Computed values

Compound & Symmetry & Case & Method & Remark & Substitutional energy [eV] \\
\hline
Nb4AlC2 & Cmcm & Sn substituting for Al, 1 in 4 & r²SCAN & - & 0.98 \\
Sc₄GeCBi & P2₁/m, No. 11 & Sb_Bi, 1 of 4 replaced & r2SCAN+SOC & doubtful: it includes the strain energy of another functional's geometry & -0.74 \\